DFT results

## methylated amorphous SiO2 (a model of SiOCH), with 2.8 Si-CH3 and 1.4 OH per nm², reaction O-H* + SiCl4 → O-SiCl3* + HCl, 1.45 nm² cell, gas at 10 Pa
transition-state theory on rev-vdW-DF2//r²SCAN+rVV10 results
remark: not checked against measurements; one patch of a glass that a learned potential made; the slab may have a lower form
Arrhenius activation energy of desorption of the gaseous product (250 °C): 0.14 eV
log10 of the rate constant of desorption of the gaseous product in s⁻¹ (250 °C): 12.4